| Crystal | Symmetry | Case | Method | Remark | Result |
|---|---|---|---|---|---|
| 3C-SiC | F-43m | B on Si's site next to B on Si's site, 3C polytype, charge -1, Cs symmetry, local vibrational mode: the 4th highest of 4, in a phonon gap | DFT-r2SCAN | - | fraction of the mode's kinetic energy on a C atom 1.76 Å from the defect's B atom (larger fraction of 2 such atoms) 0.34; squared amplitude of the normalised mass-weighted eigenvector on a C atom 1.76 Å from the defect B, smaller of 2 such values 0.28; E<sub>kin</sub>(atom)/E<sub>kin</sub>(mode) for the defect B farther from its nearest C 0.16 |
| monoclinic Ga<sub>2</sub>O<sub>3</sub> | - | Be<sub>Ga</sub>–C<sub>O</sub> complex, charge +1, at a 4-fold site of Ga, 4-fold site of Ga and a 3-fold site of O, C1 symmetry, local vibrational mode: the 2nd highest of 3, shared by the defect's Be and C | DFT-r2SCAN | - | KE(defect Be)/KE(mode) 0.64; KE(defect C)/KE(mode) 0.17; fractional contribution to the kinetic energy of the mode from one oxygen atom located 1.51 Å from the defect beryllium 0.14; fractional contribution to the kinetic energy of the mode from one oxygen atom located 1.27 Å from the defect carbon 0.02 |
| zinc-blende GaAs | F-43m | O on As's site next to Si on Ga's site, charge +2, Cs symmetry, local vibrational mode: the 4th highest of 4 | DFT-r2SCAN | - | KE(defect Si)/KE(mode) 0.60; KE(defect O)/KE(mode) 0.16; kinetic energy fraction of the mode localized on a Ga neighbor at 1.98 Å from the defect O 0.10; fractional contribution to the kinetic energy of the mode from one arsenic atom located 2.49 Å from the defect silicon 0.06; tilt of the defect Si atom's oscillation direction away from ⟨111⟩ 7 ° |
| AlAs | - | C<sub>As</sub>–O<sub>As</sub> complex, charge 0, Cs symmetry, local vibrational mode: the 4th highest of 12 found about its light atoms | DFT-r2SCAN | further local modes may be missing | KE(defect O)/KE(mode) 0.74; fractional contribution to the kinetic energy of the mode from one aluminum atom located 1.93 Å from the defect oxygen 0.09; kinetic energy distribution (KED) fraction for the more strongly contributing of 2 Al atoms located 1.94 Å from the defect O 0.05; proportion of the vibrational mode's kinetic energy carried by an Al neighbour 1.94 Å away from the O of the defect (lesser share of 2 such neighbours) 0.05; tilt of the defect O atom's oscillation direction away from ⟨111⟩ 18 ° |
| 2H-MoS2 | P63/mmc | Se on S's site next to interstitial H, 2H polytype, at the measured lattice, charge 0, C1 symmetry, local vibrational mode: the 2nd highest of 3, a bend or wag of H across its bond to S | DFT-r2SCAN | - | KE(defect H)/KE(mode) 0.94; fractional contribution to the kinetic energy of the mode from one sulfur atom located 1.40 Å from the defect hydrogen 0.04; angle between the c axis and the displacement of the defect H atom 44 ° |
| GaSb | - | Si<sub>Sb</sub>–V<sub>Sb</sub> complex, charge +2, Cs symmetry, local vibrational mode: the 2nd highest of 3 | DFT-r2SCAN | - | KE(defect Si)/KE(mode) 0.80; fraction of the mode's kinetic energy on a Ga atom 2.42 Å from the defect's Si atom (larger fraction of 2 such atoms) 0.10; squared amplitude of the normalised mass-weighted eigenvector on a Ga atom 2.42 Å from the defect Si, smaller of 2 such values 0.10; tilt of the defect Si atom's oscillation direction away from ⟨110⟩ 0 ° |
| wurtzite GaN | P63mc | B on Ga's site next to S on N's site, charge +1, Cs symmetry, local vibrational mode: the 8th highest of 8, mostly of atoms other than the defect's B, in a phonon gap | DFT-r2SCAN | - | fractional contribution to the kinetic energy of the mode from one sulfur atom located 2.09 Å from the defect boron 0.72; fractional contribution of a nearby gallium atom to the kinetic energy of the mode (greater of 2 such contributions) 0.10; normalised kinetic energy distribution (KED) weight of the Ga atom contributing less to the mode out of 2 nearby 0.08 |
| CuAu-I ordered InGaAs2 | P-4m2 | C on As's site next to C on As's site, In and Ga in alternate (001) planes (the real alloy is mostly random), charge +2, C1 symmetry, local vibrational mode: the 3rd highest of 4 found about its light atoms | DFT-r2SCAN | - | proportion of the vibrational mode's kinetic energy carried by one atom of the defect's carbon pair 0.41; proportion of the vibrational mode's kinetic energy carried by the other atom of the defect's C pair 0.30; kinetic energy fraction of the mode localized on a Ga neighbor at 2.08 Å from the defect C 0.13; kinetic energy fraction of the mode localized on a Ga neighbor at 2.01 Å from the defect C 0.09; polar angle θ of the displacement relative to c (one C of the two in the defect) 10 ° |
| bixbyite In<sub>2</sub>O<sub>3</sub> | Ia-3 | Ti<sub>In</sub>–O<sub>i</sub> complex, charge -1, C1 symmetry, local vibrational mode: the 4th highest of 4, mostly of atoms other than the defect's O | DFT-r2SCAN | may lie within the host's longitudinal optical band | fraction of the mode's kinetic energy on one O atom 2.38 Å from the defect O atom 0.03 |
| hexagonal La<sub>2</sub>O<sub>3</sub> | P-3m1 | Al<sub>La</sub>–Al<sub>La</sub> complex, charge 0, Ci but nearly C2h symmetry, local vibrational mode: the 3rd highest of 7 | DFT-r2SCAN | - | kinetic energy distribution (KED) fraction for the more strongly contributing of 2 O atoms located 1.77 Å from the defect Al 0.27; proportion of the vibrational mode's kinetic energy carried by an O neighbour 1.77 Å away from the Al of the defect (lesser share of 2 such neighbours) 0.26; proportion of the vibrational mode's kinetic energy carried by the other atom of the defect's Al pair 0.21; proportion of the vibrational mode's kinetic energy carried by one atom of the defect's aluminum pair 0.21; angle of the mode eigenvector to the crystallographic c axis at the second of the defect's two aluminum atoms 80 ° |
| Ge | - | N<sub>Ge</sub>–O<sub>i</sub> complex, at the measured lattice, charge -1, C1 symmetry, local vibrational mode: the 4th highest of 4 | DFT-r2SCAN | - | KE(defect O)/KE(mode) 0.56; kinetic energy fraction of the mode localized on a Ge neighbor at 1.76 Å from the defect O 0.21; kinetic energy fraction of the mode localized on a Ge neighbor at 1.80 Å from the defect O 0.20; tilt of the defect O atom's oscillation direction away from ⟨111⟩ 18 ° |
| MgO | - | Al<sub>Mg</sub>–H<sub>i</sub> complex, charge 0, Cs symmetry, local vibrational mode: the highest of 4 | DFT-r2SCAN | - | KE(defect H)/KE(mode) 0.97; tilt of the defect H atom's oscillation direction away from ⟨100⟩ 24 ° |
| zinc-blende InP | F-43m | N on P's site next to Si on In's site, charge +1, C3v symmetry, local vibrational mode: the 5th highest of 6, in a phonon gap | DFT-r2SCAN | - | KE(defect Si)/KE(mode) 0.27; fraction of the mode's kinetic energy on a P atom 2.37 Å from the defect's Si atom (largest fraction among 3 such atoms) 0.16; 2nd highest kinetic energy distribution (KED) fraction among the 3 phosphorus atoms 2.37 Å from the defect's silicon 0.13; fraction of the mode's kinetic energy on a P atom 2.37 Å from the defect's Si atom (3rd largest fraction among 3 such atoms) 0.13; KE(defect N)/KE(mode) 0.12; kinetic energy distribution (KED) fraction for the more strongly contributing of 2 In atoms located 2.42 Å from the defect N 0.02 |
| GaP | - | Si<sub>Ga</sub>–Si<sub>Ga</sub> complex, charge 0, Cs symmetry, local vibrational mode: the 2nd highest of 6 | DFT-r2SCAN | the structure may be metastable in r2SCAN | mode kinetic energy fraction on the defect Si with the shorter nearest-neighbor Si–P distance 0.50; fraction of the mode's kinetic energy on a P atom 2.27 Å from the defect's Si atom (larger fraction of 2 such atoms) 0.19; squared amplitude of the normalised mass-weighted eigenvector on a P atom 2.27 Å from the defect Si, smaller of 2 such values 0.19; E<sub>kin</sub>(atom)/E<sub>kin</sub>(mode) for the defect Si farther from its nearest P 0.07; angle of the eigenvector on the defect's Si relative to ⟨110⟩, for the Si with the shorter nearest Si–P separation 0 ° |
| AlN | - | B<sub>Al</sub>–N<sub>i</sub> complex, charge +3, Cs symmetry, local vibrational mode: the 5th highest of 5, mostly of atoms other than the defect's N and B, in a phonon gap | DFT-r2SCAN | the structure may be metastable in r2SCAN | kinetic energy distribution (KED) fraction for the more strongly contributing of 2 N atoms located 1.45 Å from the defect B 0.16; proportion of the vibrational mode's kinetic energy carried by an N neighbour 1.45 Å away from the B of the defect (lesser share of 2 such neighbours) 0.12; fractional contribution of a nearby aluminum atom to the kinetic energy of the mode (greater of 2 such contributions) 0.10; fraction of the mode's kinetic energy on one N atom 1.35 Å from the defect N atom 0.09; KE(defect B)/KE(mode) 0.07; normalised kinetic energy distribution (KED) weight of the Al atom contributing less to the mode out of 2 nearby 0.06 |
| rhombohedral LaAlO<sub>3</sub> | R-3c | N<sub>O</sub>–V<sub>La</sub> complex, charge +1, C1 symmetry, local vibrational mode: the highest of 2 found about its light atoms | DFT-r2SCAN | - | KE(defect N)/KE(mode) 0.60; fractional contribution to the kinetic energy of the mode from one oxygen atom located 1.37 Å from the defect nitrogen 0.26; fractional contribution to the kinetic energy of the mode from one oxygen atom located 1.40 Å from the defect nitrogen 0.14; angle between the c axis and the displacement of the defect N atom 88 ° |
| alpha-quartz GeO<sub>2</sub> | - | Al<sub>Ge</sub>–Si<sub>Ge</sub> complex, charge -1, C1 symmetry, local vibrational mode: the 7th highest of 11, in a phonon gap | DFT-r2SCAN | may lie within the host's longitudinal optical band | KE(defect Al)/KE(mode) 0.28; kinetic energy distribution (KED) fraction for the more strongly contributing of 2 O atoms located 1.75 Å from the defect Al 0.12; proportion of the vibrational mode's kinetic energy carried by an O neighbour 1.75 Å away from the Al of the defect (lesser share of 2 such neighbours) 0.12; fractional contribution of a nearby germanium atom to the kinetic energy of the mode (greater of 2 such contributions) 0.07; KE(defect Si)/KE(mode) 0.06; kinetic energy distribution (KED) fraction for the more strongly contributing of 2 O atoms located 1.64 Å from the defect Si 0.05 |